According to PET-OMAD-S (machine-learned potential), La4Bi3Te in Pmmm has a mean atomic volume of 35.2 Å3/atom.